First-principles data

We ran DFT-LDA on AlGa₂P₂As (space group Imm2) (remark: doubtful: it includes the strain energy of another functional's geometry) and found that its heat of formation is -0.42 eV per atom.